r²SCAN+rVV10 + harmonic transition-state theory on rescaled r²SCAN geometries and vibrations gives B diffusing interstitially in Pd$_{2}$Si [P$\bar{6}$2m, hexagonal] (in the fastest direction, nearly isotropic, under 1 bar each of B2H6 and H2, as if the solution stayed dilute and no compound formed) (remark: not checked against measurements) a log10 of the permeability in atoms/(m s) (100 °C) of -1.5.

r2SCAN gives the 10 O atoms (those within 4 Å of the defect) at an O vacancy (charge +2; the missing O was bonded to 1 Ga and 2 Zn; nearest metals Zn at 2.0 Å, Ga at 2.0 Å, Zn at 2.2 Å, Ga at 3.2 Å and Zn at 3.2 Å) in amorphous Ga-Zn oxide (Ga:Zn = 1:2) (remark: not checked against measurements; a learned potential made the glass; includes a lasting rearrangement of the glass; without the cell's charged background, about 0.2 eV higher per unit of positive charge) a mean initial-state O 1s binding-energy shift (relative to the same atoms without the defect) of 0.15 eV.

PBEsol + defect scattering theory gives a F interstitial defect in Ni$_{2}$Al$_{3}$ [P$\bar{3}$m1, trigonal] (having pushed one Ni off its site) (remark: not checked against measurements; less reliable, as a host atom has left its site) a residual resistivity in the dilute limit (averaged over directions) of 28.2 μΩ cm per at.%.

B2GP-PLYP-D3(BJ)//ωB97X-D3(BJ) gives the polar dissociation of an isolated TeCl(NiPr$_{2}$) molecule to Te(NiPr$_{2}$)⁺ and Cl⁻ by electron impact (remark: not checked against measurements; a ground state's spin is unsure) a thermochemical threshold energy at 0 K of 6.20 eV.

LC-ωPBE-D3(BJ)/SMD//B3LYP-D4 gives the attack of aqueous F⁻, accompanied by NH$_{4}$⁺, on SiCN (modeled by the Si(CH$_{3}$)$_{2}$(NH$_{2}$)-NHSiH$_{3}$ cluster) with rupture of the Si–N bond (3 further explicit waters, etchant at 1 mol/L, its parts already together, associative path) (remark: this method missed its lab check; in ωB97M-V/SMD it lies below a neighboring minimum, so is no barrier from that side) a Gibbs energy of the second transition state relative to the separated reactants (Si-N breaks, 25 °C) of 42.3 kJ/mol.

r²SCAN on HSE06 geometries predicts that vanadium (V, which isn't a vacancy) on Si's site next to interstitial F in 4H-SiC [P63mc] (4H polytype, charge -2, spin 1, on the hexagonal site of Si, about Cs symmetry, nucleus: F with 2 Si at 1.86 Å and 1 V at 1.92 Å, part of the defect, 1.92 Å from the atom with the most spin) (remark: in a test radical the isotropic part was over 25% off the all-electron value) has an isotropic ¹⁹F hyperfine coupling a of 6.14 MHz and an axial ¹⁹F hyperfine coupling b (A∥ = a + 2b) of 5.13 MHz.

r2SCAN gives an Al–Hf defect pair (Al$_\text{Y}$–Hf$_\text{Y}$) in cubic Y$_{2}$O$_{3}$ (charge 0, C1 symmetry) a mean distance from Al to 3 O neighbours (for the defect's Al) of 1.826 Å and a net spin moment of 1 μB.

BEEF-vdW on rev-vdW-DF2 geometries gives an ordered monolayer of the phosphonic acid C11H26NO3P (R-PO(OH)2 → RPO3H* + ½ H2, R = 11-aminoundecyl) on pristine (100) face of TiN (3.2 molecules per nm², 2 per cell) (remark: this kind of calculation missed its lab check; such changes were mostly too negative) a change in work function on coating of -0.22 eV.

LDA predicts that Sr$_{5}$Ti$_{4}$O$_{13}$ in the Ruddlesden-Popper structure with 1 substitutional Sn on the Ti sublattice per 2-formula-unit cell (stress-free, space group C2, the ideal Ruddlesden-Popper cell's axes a ≤ b) (remark: the same calculation in r2SCAN+rVV10 missed its lab check; functionals disagree on whether it's polar; its symmetry isn't settled) has a soft-mode frequency along a of 89 cm-1, a soft-mode frequency along b of 87 cm-1, a soft-mode frequency along c of 151 cm-1, a soft-mode share of the ionic permittivity along a of 0.28, a soft-mode share of the ionic permittivity along b of 0.28 and a soft-mode share of the ionic permittivity along c of 0.15.

r2SCAN gives the Mg-decorated (20$\bar{2}$1)[1$\bar{2}$10] symmetric tilt grain boundary in hcp Ru (substituting for Ru, 4.18 solute atoms per nm²) a shortest Mg-Ru distance of 2.70 Å, a shortest Mg-Mg distance of 2.70 Å, a Bader charge of the Mg solute of 1.56 e and an expansion normal to the boundary, relative to the clean one of 0.10 Å.

HSE06 on r²SCAN geometries predicts that an In atom (bonded to 6 O; 3.20 Å from the defect) at an O vacancy with one H 2.9 Å away (charge -1; as H on metal; the missing O was bonded to 4 Zn; the metals nearest to the vacant site are Zn at 1.5 Å, Zn at 1.6 Å, Zn at 1.8 Å, Zn at 2.3 Å and Zn at 3.2 Å) in amorphous In-Zn oxide (In:Zn = 1:2) (remark: such values missed their lab check, which had only other elements; a learned potential made the glass; it may ionize in a larger cell; metals trap two of the electrons, and in HSE06 such forms are almost never as stable as charge +1) has a quadrupole coupling C_Q of ¹¹⁵In of 159 MHz.

dielectric-dependent r²SCAN hybrid on r²SCAN geometries predicts that Mg_In at the In core of the 30° Shockley partial dislocation in InP [F$\bar{4}$3m, cubic] (Burgers vector 1/6⟨112⟩, line along ⟨110⟩, glide plane (111), core structure: glide set, with its core atoms paired along the line, one defect per 16.7 Å of line) (remark: the same calculation in r2SCAN missed its lab check in Si; includes the potential of a charged line, which depends on the cell) has a binding energy to the dislocation (positive if they attract, Fermi level 65% of the way up the gap, charge +1 at the core and -1 in the bulk) of 0.37 eV.

PBEsol gives random substitution of aluminum by titanium in Al$_{3}$Ti [I4/mmm, tetragonal] (D022 structure, 3.1 per 100 lattice sites, or 4% of the Al sites, begun with parallel moments) (remark: relaxed without spin) a density of 3.49 g/cm³ and a volume change from the perfect crystal with as many sites (uncertain by 0.5 points or more) of 0.5 %.

ωB97M-V//ωB97X-D3(BJ) gives the product-side complex in the gas-phase protolytic ligand exchange Ir(CH$_{3}$O)F$_{5}$ + CH$_{3}$OH → Ir(CH$_{3}$O)$_{2}$F$_{4}$ + HF (quartet) (remark: not checked against measurements; strong spin-orbit coupling is left out) an enthalpy at 298 K relative to the separated reactants of -80.3 kJ/mol.

HSE06 (partly with r²SCAN force constants) + T-matrix and Boltzmann transport predicts that Cu replacing Ga in alpha-Ga$_{2}$O$_{3}$ (neutral, 2 unpaired electrons, 1e20 defects/cm³, 300 K, relaxation-time approximation) (remark: the same calculation in r2SCAN missed its lab check; leaves out scattering by the defect's spin or reorientation) has a phonon frequency (below which 50% of the heat is carried) of 2.6 THz and a phonon mean free path (below which 50% of the heat is carried) of 60 nm.

ωB97M-V/SMD//B3LYP-D4 gives solution-phase oxidation of the Ge-Ge linkage of GeH(GeH$_{3}$)(OH)-GeH$_{3}$ (a molecular cluster representing germanium) by H$_{2}$O$_{2}$ together with F⁻ in water (3 further explicit waters, etchant at 1 mol/L, its parts already together, one-step oxidation) (remark: this method missed its lab check) an electronic energy of the reactant complex relative to the separated reactants of -38.8 kJ/mol, an electronic energy of the transition state relative to the separated reactants (2 Ge-O bonds form, Ge-Ge breaks, O-O breaks and 3 H transfers) of 96.2 kJ/mol and an electronic energy of the product complex relative to the separated reactants of -414.2 kJ/mol.

r2SCAN predicts that an ordered substitutional alloy with Nb occupying 1/16 of the Mo sites in Mo [Im$\bar{3}$m, cubic] (neutral Mo15Nb cell of symmetry Pm-3m, in tension along [100], other stresses relaxed) (remark: not checked against measurements; earlier instabilities weren't tested; too small to tell from the k-mesh's error) has a change in the ideal tensile strength from the pure host's of -1.7 %.

RPBE on r²SCAN geometries predicts that In migration by the vacancy mechanism in IrSi [Pnma] (on Si's site, paired with a vacancy of Si, axes b < a < c, rich limits set by the pure elements or spontaneous vacancies, ignoring other compounds) (remark: the same calculation in r2SCAN missed its lab check; an upper bound; diffusion in real samples may be far faster) has an activation energy of diffusion with equilibrium vacancies (Ir-rich) of 2.87 eV and an activation energy of diffusion with equilibrium vacancies (Si-rich) of 4.19 eV.

LC-ωPBE-D3(BJ)/SMD//B3LYP-D4 predicts that the aqueous reaction Si(OH)(CH3)(OSiH3)2 + S(O)2(OH)(OOH) → Si(OH)(OCH3)(OSiH3)2 + H2SO4 (undissociated molecules at 1 mol/L in pure water, no explicit solvent) (remark: checked against only a few measurements) has a Gibbs energy of reaction at 25 °C of -347.1 kJ/mol.

ωB97M-V/SMD//B3LYP-D4 predicts that the fourth intermediate in the aqueous cleavage of the Si-O bond of SiF2-O in the ring SiF2O(SiH2O) (a cluster model of strained SiO2) by H3PO4 (3 further explicit waters, etchant at 1 mol/L, associative path; at this point: adduct) has a Si-O Wiberg bond order (bond to the leaving group) of 0.38, an intrinsic atomic orbital charge on the central Si of 1.93 e and an intrinsic atomic orbital charge on the leaving O of -0.87 e.

HSE06-D3(BJ)//r²SCAN+rVV10 gives the reaction O-VOCl2* + H → O-VOCl* + HCl (ligand's removal by a hydrogen atom; following O-H* + VOCl3 → O-VOCl2* + HCl; the grafted V is bonded to one O of the surface) on α-cristobalite SiO$_{2}$(101) terminated by 4.9 non-geminal single silanol groups per nm² (1.63 nm² cell) (remark: not checked against measurements) an adsorption energy before reaction (negative if bound) of -0.01 eV, a reaction energy (from the separated reactants to the separated products) of -1.87 eV, a reaction energy (from the separated reactants to the adsorbed products, before desorption) of -2.21 eV and a desorption energy of the gaseous product of 0.34 eV.

RPBE-D3(0) on r²SCAN+rVV10 geometries gives one C atom on a free-standing hexagonal BN monolayer with two adjacent atoms missing (remark: barely checked against measurements) an energy relative to an adatom on the pristine sheet (at its deepest site) of -7.81 eV.

r²SCAN+rVV10 predicts that the etch step *TaOCl + *Cl → TaOCl2(g) (the Ta is an adatom, and takes Cl from the terrace) on Ta(110) with a terrace Cl coverage of 3.3 nm⁻² (1.23 nm² cell) has a zero-point correction to the activation barrier of -0.01 eV.

binary-encounter-Bethe (BEB) theory on Hartree-Fock orbitals with an ωB97M-V threshold gives gaseous AlMe(OMe)2 (name: dimethoxo(methyl)aluminium) (remark: not checked against measurements) an electron-impact ionization rate coefficient (Maxwellian electrons, kT = 2 eV) of 2e-16 m³/s and an electron-impact ionization rate coefficient (Maxwellian electrons, kT = 3 eV) of 2e-15 m³/s.

transition-state theory with Eckart tunneling on PW6B95-D3(BJ)//ωB97X-D3(BJ) predicts that the reaction of SnCl$_{4}$ with PH$_{3}$ to form Sn(PH$_{2}$)Cl$_{3}$ and HCl in the gas phase (remark: the same calculation in ωB97M-V missed its lab check on rates) has a log10 of the rate constant in cm³ molecule⁻¹ s⁻¹ (100 °C, high-pressure limit) of -28.1, a log10 of the rate constant in cm³ molecule⁻¹ s⁻¹ (200 °C, high-pressure limit) of -24.9, a log10 of the rate constant in cm³ molecule⁻¹ s⁻¹ (300 °C, high-pressure limit) of -22.7 and a log10 of the rate constant in cm³ molecule⁻¹ s⁻¹ (400 °C, high-pressure limit) of -21.1.

RPBE//rev-vdW-DF2 predicts that SiIOH on the Mo/Si-terminated (110) surface of tetragonal MoSi$_{2}$ (remark: the same calculation in rev-vdW-DF2 missed its lab check; some starts fell apart, so it may be short-lived) has a formation energy (against H2O(g), SiH4(g), HI(g) and H2(g)) of -1.93 eV.

binary-encounter-Bethe (BEB) theory on G0W0 levels//ωB97X-D3(BJ) predicts that gaseous Zn(NHtBu)2 (name: bis(tert-butylamido)zinc) (remark: not checked against measurements) has a total electron-impact ionization cross section at 10 eV of 0.595 Å², a total electron-impact ionization cross section at 12 eV of 1.40 Å², a total electron-impact ionization cross section at 15 eV of 4.44 Å², a total electron-impact ionization cross section at 20 eV of 11.1 Å², a total electron-impact ionization cross section at 30 eV of 20.9 Å² and a total electron-impact ionization cross section at 50 eV of 29.2 Å².

transition-state theory with Eckart tunneling on ωB97M-V//ωB97X-D3(BJ) predicts that the gas-phase ligand exchange PtH2(MeCp)(CH3) + SiH4 → PtH3(MeCp) + SiH3CH3 (remark: not checked against measurements; a far lower saddle may exist) has a log10 of the reaction probability per collision (100 °C, high-pressure limit) of -32.4, a log10 of the reaction probability per collision (200 °C, high-pressure limit) of -26.5, a log10 of the reaction probability per collision (300 °C, high-pressure limit) of -22.6 and a log10 of the reaction probability per collision (400 °C, high-pressure limit) of -19.9.

r²SCAN+rVV10 gives a surface O atom (bonded to 3 Hf, and to W of the adsorbate; 1.4 Å below the adsorbate-free surface's top heavy atom) beside the adsorbed product of the step O-W(NtBu)2(NMe2)* + H2O → O-W(NtBu)2(OH)* + HNMe2 (earlier: W(NtBu)2(NMe2)2 binds at O-H and loses NMe2 as HNMe2) on OH-terminated m-HfO$_{2}$($\bar{1}$11) (terminal OH: 2.3 nm⁻², bridging OH: 2.3 nm⁻²) (coverage 0.76 per nm²) (remark: the product may have lower forms) a shortest bond length O-Hf of 2.21 Å, a longest bond length O-Hf of 2.24 Å and a bond length O-W (to the adsorbate) of 2.12 Å.

HISS predicts that Cl on O's site in amorphous InGaZnO4 (cooled at 270 K/ps) (at an O site originally bonded to Ga at 1.84 Å, Zn at 2.05 Å, In at 2.14 Å, Zn at 2.18 Å) (remark: a learned potential made the glass; not checked against measurements; one site in one model; includes a lasting rearrangement of the glass) has a reaction energy of filling the O vacancy (negative if favourable) (from ½Cl2, charge 0 when empty and +1 when filled, Fermi level at the conduction band minimum) of -1.73 eV and a reaction energy of filling the O vacancy (negative if favourable) (from ½Cl2, charge +2 when empty and +1 when filled, Fermi level at the conduction band minimum) of -3.46 eV.

HSE06 on r²SCAN geometries predicts that an O atom (bonded to 4 In; 3.98 Å from the defect) at an O vacancy (charge 0; the missing O was bonded to 2 In and 2 Zn; nearest metals Zn at 1.6 Å, Zn at 1.8 Å, In at 1.8 Å, In at 2.5 Å and Zn at 3.7 Å) in amorphous multicomponent oxide with In, Ga and Zn cations in a mole ratio of 3:1:1 (remark: such values missed their lab check; a learned potential made the glass) has a quadrupole coupling C_Q of ¹⁷O of 2.80 MHz.

transition-state theory on RPBE//r²SCAN+rVV10 predicts that the reaction Sb (adatom) + As (top layer) → Sb (top layer) + As (adatom) (an adatom's exchange into the top layer) on clean (110) face of InAs (1.57 nm² cell) (remark: not checked against measurements) has a log10 of the rate constant of crossing the barrier in s⁻¹ (400 °C) of 7.4, a log10 of the rate constant of crossing the barrier in s⁻¹ (550 °C) of 8.3 and a log10 of the rate constant of crossing the barrier in s⁻¹ (700 °C) of 9.0.